Simulation summary

Ba4Ta2WO12 (R3m) by r2SCAN → ordinary refractive index 2.143, refractive index for polarisation parallel to the c-axis 2.032